First-principles data

Task: estimate the DFT-LDA result for layered h-Al₀.₇₅Sc₀.₂₅N (constrained flat) doped with 4.17 cat.% Be and with O on 4.17% of the anion sites (fully relaxed, single Al₃₄Sc₁₂Be₂N₄₆O₂ SQS) (remark: not checked against measurements).
Answer: lattice constant a 3.363 Å and c-axis lattice constant 4.201 Å

Q: What does GGA-PBEsol give for sphalerite-structure AlN:Nd (8.33 at.% of cations) (fully relaxed, single Al₄₄Nd₄N₄₈ SQS) (remark: not checked against measurements)?
A: The lattice constant a is 4.462 Å.